Calculated properties

When a Ga atom (bonded to 5 O; 3.39 Å from the defect) at an O vacancy holding one H (charge +1; as H on metal; the missing O was bonded to 3 In; nearest metals In at 1.9 Å, In at 2.2 Å, In at 2.3 Å, Ga at 2.9 Å and Ga at 3.5 Å) in melt-quenched amorphous InGaZnO4 (quench rate 3 K/ps) is calculated with LAK on r²SCAN geometries (remark: such values missed their lab check; a learned potential made the glass), the quadrupole coupling C_Q of ⁷¹Ga is 8.8 MHz.

When a Ga atom (bonded to 4 O; 2.62 Å from the defect) at interstitial H (charge -1; as H on metal; nearest metals Ga at 1.6 Å, Zn at 2.0 Å, Ga at 2.6 Å, Ga at 2.9 Å and Ga at 3.0 Å) in amorphous In-Ga-Zn oxide (In:Ga:Zn = 1:3:2) is calculated with DFT-r2SCAN (remark: such values missed their lab check; a learned potential made the glass; usually not the lowest form at this charge), the quadrupole coupling C_Q of ⁷¹Ga is 11.1 MHz and the field-gradient asymmetry η is 0.34.

When a Ga atom (bonded to 4 O; 3.51 Å from the defect) at an O vacancy holding one H (charge +1; as H on metal; the missing O was bonded to 1 In and 3 Zn; nearest metals Zn at 2.0 Å, In at 2.1 Å, Zn at 2.4 Å, Zn at 2.5 Å and Zn at 3.4 Å) in a-InGaZnO (In:Ga:Zn = 3:1:2) is calculated with LAK on r²SCAN geometries (remark: such values missed their lab check; a learned potential made the glass), the quadrupole coupling C_Q of ⁷¹Ga is 13.8 MHz.

When a Ga atom (bonded to 5 O; 3.69 Å from the defect) at an O vacancy (charge +2; the missing O was bonded to 3 Ga; nearest metals Ga at 2.0 Å, Ga at 2.1 Å, Ga at 2.7 Å, Ga at 3.0 Å and Ga at 3.0 Å) in non-crystalline Ga2O3 is calculated with DFT-r2SCAN (remark: such values missed their lab check; a learned potential made the glass), the quadrupole coupling C_Q of ⁷¹Ga is 19.3 MHz and the field-gradient asymmetry η is 0.81.